Calculated properties

compound  space group  case  method  remark  result
SrPt3P  No. 12  point defect V_Sr[0], 30-atom cell, from the pure elements  r2SCAN  -  energy of formation 3.94 eV
tetragonal YSi2(110) surface  -  13.8 Å film  HSE06  -  near-Fermi-level density of states (DOS, window half-width ≈ 0.2 eV) 0.377 states/eV per atom
Ge5Si2  No. 74  point defect V_Ge[0] (site 1 of 3), 28-atom cell  r2SCAN  doubtful: a label or description may not fit the structure that was computed  mean outward relaxation of the nearest neighbours around the defect -0.562 Å; maximum atomic displacement in the host lattice 2.162 Å
RhPtGe  No. 216  point defect Pt_Rh[0], 24-atom cell  r²SCAN-L  -  near-Fermi-level density of states (DOS, window half-width ≈ 0.4 eV) 0.320 states/eV per atom
Ta3Mo2(110) surface  No. 139  9.1 Å film  HSE06  doubtful: it includes the strain energy of another functional's geometry  surface formation energy 2.79 J m⁻²
SrPd2Bi2  No. 2  point defect Pd_i[0], 30-atom cell, from the pure elements  r2SCAN  -  energy of formation 0.02 eV
Nb3MoRu(010) surface  No. 63  16.1 Å film  HSE06  -  work function 4.09 eV
ZrTiN  Pmmn  -  PBEsol  -  near-Fermi-level density of states (DOS, window half-width ≈ 0.4 eV) 0.696 states/eV per atom
Ba5Ga(110) surface  No. 123  5.8 Å film  r²SCAN+SOC  -  work function 2.31 eV
Sc3Hf9Al22Ga2  No. 1  middle pair  SevenNet-l3i5 (machine-learned potential)  doubtful: the cells may differ in a second way, such as a distortion that only some of them made, so their differences needn't come from the stated change  E(pair) − E(isolated defects) 0.013 eV
Ta2Mo2Se5Te3  No. 156  point defect Ta_Mo[0] (next to 6 Se), 36-atom cell, from the pure elements  r²SCAN+rVV10  -  energy of formation -0.76 eV
Li2ThTl2S4  No. 12  point defect V_Tl[0], 36-atom cell  HSE06  -  calculated maximum gap around the Fermi energy 2.663 eV; calculated occupied-unoccupied gap 0.000 eV
Pd8Zn2P  No. 123  point defect Cd_Zn, 1 in 8  r2SCAN  -  near-Fermi-level density of states (DOS, window half-width ≈ 0.4 eV) 0.621 states/eV per atom
MgCuP(110) surface  No. 216  10.2 Å film  LDA  doubtful: it includes the strain energy of another functional's geometry  surface formation energy 0.91 J m⁻²
Nb4Pt(100) surface  No. 12  13.2 Å film  r2SCAN  -  mean nearest-neighbour distance 2.720 Å; separation of the film's two opposite outermost atomic planes 11.82 Å; min. internuclear distance 2.645 Å
MgIn2O4  No. 74  point defect Ag_Mg, 1 in 4  PBEsol+SOC  doubtful  total magnetization of the cell 0.111 μB; largest single-site spin moment (m_max) 0.049 μB
YGaI  No. 164  -  r²SCAN+D3(BJ)  -  mean atomic volume 28.6 Å³/atom
L12 TiAl3  No. 221  point defect Cd_Ti, 11.1% Cd  r²SCAN-L  -  near-Fermi-level density of states (DOS, window half-width ≈ 0.4 eV) 0.489 states/eV per atom
Ni2AuZn  No. 123  point defect Hg_Zn, 1 in 8  r2SCAN  -  near-Fermi-level density of states (DOS, window half-width ≈ 0.4 eV) 0.748 states/eV per atom; spin polarisation of the electronic states near the Fermi level -54.29 %; total magnetization of the cell 5.555 μB; largest single-site spin moment (m_max) 0.435 μB
Li2SnF6  No. 136  point defect V_F[0] (site 1 of 2), 36-atom cell  DD-RSH-CAM  doubtful  calculated maximum gap around the Fermi energy 4.991 eV
NbMoS3Se  No. 8  2D sheet, 1 layer  r²SCAN+D3(BJ)  -  largest single-site spin moment (m_max) 0.001 μB
MgNi6In5  No. 12  -  r2SCAN  -  mean atomic volume 14.9 Å³/atom
SrCaNI(11-20) surface  No. 166  7.7 Å film  HSE06  -  surface formation energy 0.46 J m⁻²
Pt3Al2  P63/mmc  (0001) surface, 6.5 Å film  r2SCAN  -  mean nearest-neighbour distance 2.521 Å; separation of the film's two opposite outermost atomic planes 4.040 Å; min. internuclear distance 2.475 Å